Computed values

a-W0.25O0.75, N(O) defect, mean over sites by DFT-HSE06 (remark: this method failed its lab check; a learned potential made the glass) → (+/0) charge transition level above the VBM 2.95 eV, (+/0) charge transition level below the CBM 0.82 eV, (0/-) charge transition level above the VBM 1.91 eV, (0/-) charge transition level below the CBM 1.85 eV, (+/-) charge transition level above the VBM 2.43 eV, (+/-) charge transition level below the CBM 1.34 eV
a-In0.1429Ga0.1429Zn0.1429O0.5714, Au(i) defect, mean over sites by DFT-r2SCAN (remark: the same calculation in HSE06 failed its lab check; a learned potential made the glass) → (3+/2+) charge transition level above the VBM 0.63 eV, (2+/+) charge transition level above the VBM 0.25 eV, (+/0) charge transition level above the VBM 2.36 eV, (0/-) charge transition level above the VBM 1.40 eV, (3+/+) charge transition level above the VBM 0.44 eV, (+/-) charge transition level above the VBM 1.93 eV
a-Sc0.4O0.6, F(i) defect, mean over sites by DFT-r2SCAN (remark: the same calculation in HSE06 failed its lab check; a learned potential made the glass) → (0/-) charge transition level above the VBM 0.29 eV
a-Ta0.2857O0.7143, Ga(Ta) defect, mean over sites by DFT-r2SCAN (remark: the same calculation in HSE06 failed its lab check; a learned potential made the glass) → (0/-) charge transition level above the VBM 1.19 eV, (-/2-) charge transition level above the VBM 0.43 eV, (2-/3-) charge transition level above the VBM 3.90 eV, (3-/4-) charge transition level above the VBM 3.84 eV, (0/2-) charge transition level above the VBM 0.81 eV, (2-/4-) charge transition level above the VBM 3.87 eV
a-Al0.2857Mg0.1429O0.5714, C(O) defect, mean over sites by DFT-r2SCAN (remark: the same calculation in HSE06 failed its lab check; a learned potential made the glass) → (0/2-) charge transition level above the VBM 2.74 eV
a-Si0.3333O0.6667, V(O) defect, mean over sites by DFT-r2SCAN (remark: the same calculation in HSE06 failed its lab check; a learned potential made the glass) → (2+/+) charge transition level above the VBM 2.22 eV, (+/0) charge transition level above the VBM 1.18 eV, (0/-) charge transition level above the VBM 6.54 eV, (-/2-) charge transition level above the VBM 6.24 eV, (2+/0) charge transition level above the VBM 1.70 eV, (0/2-) charge transition level above the VBM 6.39 eV
amorphous ZnSnO3, Y on Sn's site, mean over sites by DFT-HSE06 (remark: this method failed its lab check; a learned potential made the glass) → (0/-) charge transition level above the VBM 0.96 eV, (0/-) charge transition level below the CBM 1.54 eV
amorphous La2O3, Cl on O's site, mean over sites by DFT-HSE06 (remark: this method failed its lab check; a learned potential made the glass; the carrier often lies away from the defect) → (+/0) charge transition level above the VBM 4.14 eV, (+/0) charge transition level below the CBM 0.64 eV, (0/-) charge transition level above the VBM 4.39 eV, (0/-) charge transition level below the CBM 0.38 eV
a-Ga0.4O0.6, Cu(i) defect, mean over sites by DFT-HSE06 (remark: this method failed its lab check; a learned potential made the glass; only 1 of 6 sites gave a value) → (+/0) charge transition level above the VBM 4.70 eV, (+/0) charge transition level below the CBM -1.02 eV, (0/-) charge transition level above the VBM 2.84 eV, (0/-) charge transition level below the CBM 0.83 eV
a-Y0.4O0.6, As(Y) defect, mean over sites by DFT-HSE06 (remark: this method failed its lab check; a learned potential made the glass) → (2+/+) charge transition level above the VBM 2.94 eV, (2+/+) charge transition level below the CBM 2.21 eV, (+/0) charge transition level above the VBM 1.47 eV, (+/0) charge transition level below the CBM 3.68 eV, (0/-) charge transition level above the VBM 3.98 eV, (0/-) charge transition level below the CBM 1.18 eV
a-Ti0.3333O0.6667, Ru(Ti) defect, mean over sites by DFT-r2SCAN (remark: the same calculation in HSE06 failed its lab check; a learned potential made the glass) → (2+/+) charge transition level above the VBM 0.76 eV, (+/0) charge transition level above the VBM 1.54 eV, (0/-) charge transition level above the VBM 2.08 eV, (-/2-) charge transition level above the VBM 2.55 eV
a-Hf0.3333O0.6667, Si(O) defect, mean over sites by DFT-HSE06 (remark: this method failed its lab check; a learned potential made the glass) → (2+/+) charge transition level above the VBM 3.99 eV, (2+/+) charge transition level below the CBM 1.67 eV, (+/0) charge transition level above the VBM 3.64 eV, (+/0) charge transition level below the CBM 2.02 eV, (0/-) charge transition level above the VBM 4.54 eV, (0/-) charge transition level below the CBM 1.11 eV
a-La0.2Al0.2O0.6, V(Al) defect, mean over sites by DFT-HSE06 (remark: this method failed its lab check; a learned potential made the glass) → (-/2-) charge transition level above the VBM 2.46 eV, (-/2-) charge transition level below the CBM 2.81 eV, (2-/3-) charge transition level above the VBM 1.48 eV, (2-/3-) charge transition level below the CBM 3.79 eV, (-/3-) charge transition level above the VBM 1.97 eV, (-/3-) charge transition level below the CBM 3.30 eV
a-Nb0.2857O0.7143, Ga(Nb) defect, mean over sites by DFT-r2SCAN (remark: the same calculation in HSE06 failed its lab check; a learned potential made the glass) → (0/-) charge transition level above the VBM 1.42 eV, (-/2-) charge transition level above the VBM 0.44 eV, (2-/3-) charge transition level above the VBM 3.23 eV, (3-/4-) charge transition level above the VBM 3.42 eV, (0/2-) charge transition level above the VBM 0.93 eV
a-Al0.25Si0.125O0.625, O(i) defect, mean over sites by DFT-HSE06 (remark: this method failed its lab check; a learned potential made the glass; HSE06 spreads holes too much in silica) → (+/0) charge transition level above the VBM 1.08 eV, (+/0) charge transition level below the CBM 4.65 eV, (0/-) charge transition level above the VBM 2.44 eV, (0/-) charge transition level below the CBM 3.30 eV, (-/2-) charge transition level above the VBM 1.97 eV, (-/2-) charge transition level below the CBM 3.77 eV
a-In0.4O0.6, Sb(In) defect, mean over sites by DFT-HSE06 (remark: this method failed its lab check; a learned potential made the glass; often metastable) → (2+/0) charge transition level above the VBM 2.58 eV, (2+/0) charge transition level below the CBM -0.45 eV
a-Al0.4286N0.1429O0.4286, O(i) defect, mean over sites by DFT-r2SCAN (remark: the same calculation in HSE06 failed its lab check in oxides; a learned potential made the glass) → (+/0) charge transition level above the VBM 0.85 eV, (0/-) charge transition level above the VBM 1.39 eV, (-/2-) charge transition level above the VBM 1.31 eV, (+/-) charge transition level above the VBM 1.12 eV, (0/2-) charge transition level above the VBM 1.35 eV, (+/2-) charge transition level above the VBM 1.18 eV
a-Sn0.3333O0.6667, V(O) defect, mean over sites by DFT-HSE06 (remark: this method failed its lab check; a learned potential made the glass; only 2 of 6 sites gave a value) → (0/2-) charge transition level above the VBM 3.21 eV, (0/2-) charge transition level below the CBM -0.87 eV
hydrogenated amorphous silicon, with 10% H, electrons trapped by the film itself, mean over sites by DFT-HSE06 (remark: this method failed its lab check in oxides; a learned potential made the glass) → (0/-) charge transition level above the VBM 1.24 eV, (0/-) charge transition level below the CBM 0.23 eV
a-Al0.4O0.6, Zn(Al) defect, mean over sites by DFT-r2SCAN (remark: the same calculation in HSE06 failed its lab check; a learned potential made the glass) → (0/-) charge transition level above the VBM 0.33 eV
a-Te0.3333O0.6667, Si(Te) defect, mean over sites by DFT-HSE06 (remark: this method failed its lab check; a learned potential made the glass; the carrier often lies away from the defect) → (0/2-) charge transition level above the VBM 2.53 eV, (0/2-) charge transition level below the CBM 1.39 eV
amorphous HfAl2O5, interstitial C, mean over sites by DFT-r2SCAN (remark: the same calculation in HSE06 failed its lab check; a learned potential made the glass) → (2-/3-) charge transition level above the VBM 3.65 eV, (3-/4-) charge transition level above the VBM 2.92 eV, (4+/2+) charge transition level above the VBM 1.57 eV, (2+/0) charge transition level above the VBM 2.73 eV, (+/-) charge transition level above the VBM 2.71 eV, (0/2-) charge transition level above the VBM 2.84 eV
a-Si0.4N0.4O0.2, B(Si) defect, mean over sites by DFT-r2SCAN (remark: the same calculation in HSE06 failed its lab check in oxides; a learned potential made the glass) → (0/-) charge transition level above the VBM 0.54 eV
a-Hf0.1818Si0.1818N0.1818O0.4545, F(N) defect, mean over sites by DFT-HSE06 (remark: this method failed its lab check in oxides; a learned potential made the glass) → (2+/+) charge transition level above the VBM 3.00 eV, (2+/+) charge transition level below the CBM 1.39 eV, (+/0) charge transition level above the VBM 2.44 eV, (+/0) charge transition level below the CBM 1.94 eV, (0/-) charge transition level above the VBM 4.00 eV, (0/-) charge transition level below the CBM 0.38 eV